Calculated properties

monoclinic HfO2 (space group P21/c), Ti_Hf-F_O, charge 0, spin 1/2, on the O site with 3 Hf at a mean 2.08 Å, about C1 symmetry / HSE06 / total fluorine spin population 0.02 electrons / total hafnium spin population 0.01 electrons / total oxygen spin population 0.06 electrons / total titanium spin population 0.91 electrons
EtOH adsorbed on α-cristobalite SiO2(101) with 4.9 Cl per nm², coverage 0.61 per nm², intact / rev-vdW-DF2//r2SCAN+rVV10 (remark: not checked against measurements) / adsorption energy (negative if bound) -0.37 eV
β-Ga2O3 (space group C2/m), S on O's site next to a vacancy of O, on the O site with 3 Ga neighbours at a mean 1.91 Å and the O site with 3 Ga neighbours at a mean 1.87 Å, net spin 1 μB at charge +1 and 0 μB at charge 0, in a metastable form at charge +1 / r²SCAN (remark: one charge is never the lowest (negative U); such energies were too low in their lab check) / vertical photoluminescence energy for electron capture at charge +1 0.75 eV / E_abs for electron photoemission to the conduction band from q = 0 (vertical) 2.82 eV
bare Si(111), with adatoms and rest atoms (2×2), Cl atom (in BCl2; bonded to B; one of 2 alike) of reacted BCl3 (split into BCl2 (on Si) and Cl (on Si)), coverage 0.65 per nm² / HSE06 ΔSCF on r2SCAN+rVV10 geometries (remark: not checked against measurements; the real surface's full reconstruction is left out; other products may be lower; less sure, as electrons probably drifted into a level that the hole pulls down) / Cl 2p3/2 XPS chemical shift referenced to the Cl atom bonded to B in the free BCl3 molecule -2.28 eV
CO on the bare ruthenium (10-10) surface, coverage 1.09 per nm², intact / RPBE / shortest interfacial C-Ru bond, adsorbate C to substrate Ru 1.88 Å